DFT results

[DFT-r2SCAN] BePt₆Fe₂ in Fm3̄m: density ρ = 16.49 g/cm³, energy relative to the most stable decomposition products = 226 meV atom⁻¹, cohesive energy of the solid = 5.44 eV/atom, N(E_F) = 0.55 per eV per atom
[DFT-r2SCAN] Ca3CdO4 in C2/m: V/N = 13.5 Å³/atom
[DFT-HSE06] SrBiO3 in C2/m: calculated minimum direct energy gap = 1.92 eV
[DFT-r2SCAN] PdHoSb in Pnma: bulk elastic modulus = 100 GPa
[DFT-r2SCAN] ReNb₂ in I4/mmm, (110) surface plane: E_surf = 2.85 J m-2
[r2SCAN with independent particles and r2SCANh's gap, at 589 nm] PtCa₈Ge₁₅O₄₀ in P2, gap: own, wavelength: 589, thickness: 500: refractive index n at 589 nm (below the direct band gap) = 1.92, birefringence at 589 nm (if below the direct band gap) = 0.086
[r2SCAN+rVV10] GaNaSe₂ in Fdd2: net magnetization = 0.00 μ_B/atom
[r2SCAN+rVV10] ZnBe4Se5 in Cmc21, (100) surface: E_surf = 0.60 J m-2
[r2SCAN+rVV10] Cd₂Ti₂B₃ in P3̄m1: heat of formation = -0.74 eV/atom
[r2SCAN+rVV10] NbIrPt6B in P4/mcc: heat of formation = -0.17 eV/atom
[DFT-r2SCAN] Ga₁₅Ir₁₆Os₁₆Ti₁₆Ge in Fmm2: bulk elastic modulus = 260 GPa
[a learned potential, on a structure that the potential relaxed and DFT didn't] RhPdAuIn2 in Cmmm: MLIP-relaxed volume (no DFT relaxation) = 16.65 Å³/atom, MLFF formation energy E_form of the MLFF-optimised structure without DFT re-optimisation = -0.425 eV/atom, MLIP energy above competing phases (MLIP-relaxed structure, no DFT relaxation) = 55 meV atom⁻¹
[DFT-r2SCAN] ReCaKO₅ in P4/nmm: bulk elastic modulus = 42 GPa
[DFT-r2SCAN] BiVO5 in C2/c: net magnetization = 0.00 μ_B/atom
[HSE06, as a correction to r2SCAN+rVV10] Al₄In₅CuF₃₀ in P1̄, (001) surface plane: ionization energy (HSE06) = 12.36 eV, electron affinity (EA) from the HSE06 hybrid functional = 8.19 eV
[r2SCAN+U+rVV10] NaNi2CoO6 in C2/m, (001) surface, no spin: VBM depth below vacuum = 4.51 eV
[DFT-r2SCAN] Sr₂Si₃O₈ in P2₁: V/N = 14.2 Å³/atom
[r2SCAN+rVV10] NbTeI₃ in P2/c: density ρ = 5.59 g/cm³, energy relative to the most stable decomposition products = -17 meV atom⁻¹, cohesive energy of the solid = 3.28 eV/atom
[HSEsol] AgCd11Zn4Te15Br in Cm, no spin: V/N = 32.4 Å³/atom
[DFT-r2SCAN] Ti₉Hf₆KRbC₁₂O₆ in P3̄1m: net magnetization = 0.00 μ_B/atom
[r2SCAN+rVV10] Ge₃₁MoAsTe₇Se₂₄ in Cm (remark: the magnetic order is undecided): highest magnetic moment on any atom = 2.05 μB, magnetization = 0.02 T, magnetic energy difference ΔE = E_other − E_FM (lowest-energy other order) = 0.0 meV per magnetic atom
[DFT-r2SCAN] Zr5In4 in P4/mmm: calculated band gap = 0.00 eV
[DFT-r2SCAN] Sr2Ca2Be3(SO4)F12 in P-4m2: heat of formation = -3.51 eV/atom
[DFT-r2SCAN] RbHoO2 in R-3m: heat of formation = -3.00 eV/atom
[r2SCAN+rVV10] Sr5Bi3O in I4/mcm, (101) surface (remark: perhaps lowered by a distortion): E_surf = 0.69 J m-2
[optB86b-vdW] AgRbCsSeCl in Cmc2₁: density ρ = 4.32 g/cm³, energy relative to the most stable decomposition products = 40 meV atom⁻¹
[DFT-r2SCAN] PdNiTa₈ in P4/mmm: heat of formation = -0.07 eV/atom
[DFT-r2SCAN] VSi2O6 in P-1: calculated band gap = 0.72 eV
[r2SCANh] Ga₇Ag₁₆TlB₈O₃₂ in I4̄: net magnetization = 0.00 μ_B/atom
[r2SCAN+rVV10] AlZnPt₂ in P4/mmm, (103) surface plane: WF = 4.74 eV
[r2SCANh] Be₇Zn₇AgTlS₁₆ in Cm: heat of formation = -0.95 eV/atom
[DFT-r2SCAN] Ti₂CN in P4/nmm: bulk elastic modulus = 279 GPa